DFT results

* YMoN3 (No. 63): HSE06 hybrid DFT calculated minimum vertical band gap 1.886 eV